Calculated properties

Formula; Symmetry; Functional; Mean nearest-neighbour distance of Cl [Å]
orthorhombic Cs₂LiAgBr₂Cl₂; Pmm2; HSE; 2.586